crystal & symmetry & system & theory & result \\
\hline
Ni3Au3Te8 & R-3m & In substituting for Au (6-fold site), 1 in 6 & DFT (r2SCAN) & lattice constant a 7.865 Å; lattice constant c 19.94 Å; mean distance from the doped site to its 6 nearest neighbours 2.931 Å; change in volume per atom 1.410 % \\
ordered Cd$_{0.5}$Hg$_{0.25}$Zn$_{0.25}$S & P1 & - & DFT (r2SCAN) & lattice constant a 4.056 Å; lattice constant b 7.062 Å; lattice constant c 7.082 Å \\
intermetallic ScZr$_9$Al$_2$ & P4/mmm & - & DFT (r2SCAN) & lattice constant a 4.435 Å; lattice constant c 13.32 Å \\
magnesium ruthenium nickel carbide (MgRuNi$_2$C) & P4/mmm & Fe incorporated on the Ru sublattice, 1 in 6 & DFT (r2SCAN) & lattice constant a 3.814 Å; lattice constant c 3.945 Å; mean distance from the doped site to its 2 nearest neighbours 1.893 Å; change in volume per atom -0.456 % \\
CoNi6Cu & P4/mmm & - & DFT (r2SCAN) & lattice constant a 3.492 Å; lattice constant c 6.976 Å \\
zirconium sulfide (Zr$_3$S) & Cmcm & Cl incorporated on the S sublattice, 1 in 6 & DFT (r2SCAN) & lattice constant a 3.631 Å; lattice constant b 10.16 Å; lattice constant c 8.515 Å; mean distance from the doped site to its 9 nearest neighbours 2.814 Å; change in volume per atom 0.383 % \\
Ti2Pd2InGa & P-6m2 & Mg substituting for Ti, 1 in 12 & DFT (r2SCAN) & lattice constant a 4.534 Å; lattice constant c 5.498 Å; mean distance from the doped site to its 14 nearest neighbours 2.965 Å; change in volume per atom 0.668 % \\
intermetallic TiRu$_2$Ni$_2$Al$_3$ & Amm2 & - & DFT (r2SCAN) & lattice constant a 3.028 Å; lattice constant b 11.85 Å; lattice constant c 5.757 Å \\